First-principles data

PBE predicts that CdZnP4 [No. 22] has a Debye temperature from elastic constants of 332.6 K and a directionally averaged hole effective mass (harmonic mean) of 0.860 m_0.
PBE predicts that wurtzite CdTe [P63mc] has a Debye temperature from elastic constants of 157.3 K. In experiments on CdTe (F-43m), the Debye temperature is 164 K (from elastic constants).
PBE gives Li2TaSbO6 [No. 148] a Debye temperature from elastic constants of 598.8 K.
PBEsol gives In3GaN4 [No. 38] (remark: doubtful) a Debye temperature from elastic constants of 405.3 K.